Task: estimate the r2SCAN+rVV10 result for the neutral S vacancy (V_S) (next to 1 Au and 3 Cr) in AuCr₄GaS₈ in F4̄3m (28-atom supercell) (remark: not the ground state; doubtful: the moment doesn't fit the electron count, so bands are partly filled on this k-mesh).
Answer: net spin moment of the cell 25.49 μB and largest spin moment on one atom 3.214 μB

Task: estimate the DFT (r2SCAN) result for Sb substituting for Se (next to 2 Ba, 1 Ca and 3 Sr) in BaSr2CaSe4 in P2/m (1 in 16).
Answer: net spin moment of the cell 1 μB and largest spin moment on one atom 0.520 μB

Q: What does DFT (r2SCAN) give for Ga substituting for Fe (Ga_Fe) in a sheet of Fe₂NiTe₂ (substituted fraction x = 1/8) (remark: doubtful)?
A: The net spin moment of the cell is 24.74 μB.

Task: estimate the WC result for the neutral O vacancy (V_O) (site 1 of 8) in ordered Hf₀.₂₅Ti₀.₇₅O₂ in Cm (36-atom supercell) (remark: doubtful: the moment doesn't fit the electron count, so bands are partly filled on this k-mesh).
Answer: net spin moment of the cell 0.690 μB and largest spin moment on one atom 0.186 μB